crystal; space group; theory; result
SrLaNiO₄; No. 107; r²SCANh; "ρ 6.44 g cm⁻³; formation energy with respect to competing phases 16 meV/atom"
NiO₂; No. 227; r²SCAN+U+rVV10; "ρ 5.09 g cm⁻³; formation energy with respect to competing phases 162 meV/atom"
MgAuGa; P-62m; r²SCAN+rVV10; "ρ 9.24 g cm⁻³; formation energy with respect to competing phases -35 meV/atom; cohesive energy per atom 3.32 eV per atom; N(E_F) 0.26 per eV per atom"
BaLa3SbSi3O13; P21; r2SCAN; "ρ 5.20 g cm⁻³; formation energy with respect to competing phases 31 meV/atom; cohesive energy per atom 6.42 eV per atom"